At the DFT-PBEsol level, SrZrCo4Ge4 (No. 12) (under biaxial strain of +1.5% in the (010) plane) shows an atomic volume of 16 Å3/atom.
At the PET-OMAD-S+D3(BJ) (machine-learned potential) level, ordered NbAs0.5P0.5 (No. 7) (under 3 GPa) shows an atomic volume of 16 Å3/atom.